MoPbF$_6$ in Fm-3m by PBEsol → density of states within about 0.2 eV of the Fermi energy 1.002 states/eV per atom, near-E$_F$ spin polarization 100 %, largest on-site spin moment 1.675 μ_B, energy per atom referenced to the R-3m structure -24.06 meV atom⁻¹
CdCu$_2$GeSe$_3$Te in Cm by TASK → computed direct gap E$_g$,dir 0.460 eV
Sn$_9$C$_7$ in P3m1 by PET-OMAD-S (machine-learned potential) (remark: doubtful: it includes the strain energy of another functional's geometry) → ΔH$_f$ 1.0 eV per atom
SnPbS$_2$ in Amm2 by LDA → V/N 23 Å3/atom